{"compound": "gas-phase dissociation PhNMe2⁺ → C8H10N⁺ (SMILES [CH2]N(C)c1ccccc1) + H", "system": "parent molecule: N,N-dimethylaniline", "method": "ωB97M-V//ωB97X-D3(BJ)", "remark": "not checked against measurements", "E_diss at 0 K [eV]": 2.27}
{"compound": "Ru", "space_group": "Fm-3m", "system": "Cd on Ru's site at the intrinsic stacking fault on (111)", "method": "r2SCAN (VASP)", "remark": "this method missed its lab check; the reference site may not be converged", "Δγ per 1% of sites (dilute random solution estimate) [mJ/m²]": 31.1}
{"compound": "HZO", "space_group": "No. 7", "system": "point defect Oᵢ, polar orthorhombic phase, Hf and Zr in alternate (001) planes, charge -1, spin 1/2, about C1 symmetry", "method": "r2SCAN on HSE06 geometries", "remark": "this charge is never the stable one", "net unpaired spin on all hafnium atoms combined [electrons]": 0.01, "net unpaired spin on all oxygen atoms combined [electrons]": 1.01, "net unpaired spin on all zirconium atoms combined [electrons]": -0.02}
{"compound": "(0001) surface of β-Si₃N₄ with 6.0 NH₂ nm⁻² and 6.0 NH nm⁻²", "system": "etch step (*N)2SiF2 + H(g) → (*N)SiHF2 + *N• (H• breaking the Si-N back bond, from the Si side; once the site has reacted with 1 HF; the site also has a dative bond to *NH2), 1.50 nm² cell", "method": "rev-vdW-DF2//r2SCAN+rVV10", "remark": "r2SCAN+rVV10 missed its lab check on barriers; a lower path may exist; semilocal DFT tends to lower or remove radicals' barriers", "energy barrier from the adsorbed state [eV]": 0.27, "TS energy relative to separated reactants [eV]": 0.03, "Eb,rev [eV]": 0.02, "overall activation energy, taken as the largest climb from any state to a later one [eV]": 0.27}
{"compound": "underdense amorphous InGaZnO₄ of density 4.75 g/cm³", "system": "In atom (neighbours O at 2.09, 2.18, 2.21, 2.29 and 2.29 Å; nearest metal Ga at 2.96 Å; 1.85 Å from the defect) at an O vacancy (charge +2; the missing O was bonded to 2 In and 1 Ga; nearest metals In at 1.9 Å, In at 2.5 Å, Ga at 2.7 Å, Ga at 3.4 Å and In at 3.8 Å)", "method": "HSE06 on r2SCAN geometries", "remark": "such values missed their lab check, which had only other elements; a learned potential made the glass", "¹¹⁵In NQCC (C_Q) [MHz]": -267, "quadrupolar asymmetry parameter ηQ": 0.37}
{"compound": "O vacancy near an interface of the HfO₂/SiO₂/Si(110) stack", "system": "0.6 Å into the amorphous SiO2 from interface 2, the first interface of SiO2 with HfO2, at a site bonded to 2 Hf + 1 Si", "method": "HSE06 hybrid DFT", "remark": "one site in one model; shallow levels aren't counted", "ground-state charge state in the p-type limit (EF at the Si VBM) [e]": 2, "charge state of lowest formation energy at the Si conduction band minimum [e]": 0.00}
{"compound": "indium nitride", "space_group": "No. 186", "system": "slip by 1/3[1̄21̄0] on the (101̄0) plane, between atomic planes 2.08 Å apart, under 3% tensile strain along the plane's normal, counting the work against that constant stress", "method": "HSE06 on r2SCAN geometries", "remark": "not checked against measurements; the cell has little or no gap", "unstable stacking fault energy γ_usf with relaxation only normal to the slip plane [mJ/m²]": 1561}
{"compound": "gas-phase ion-pair formation e⁻ + SiEt3Cl → SiEt3⁺ + Cl⁻ + e⁻", "method": "r2SCAN-D4//ωB97X-D3(BJ)", "remark": "not checked against measurements", "0 K thermochemical threshold energy [eV]": 7.47}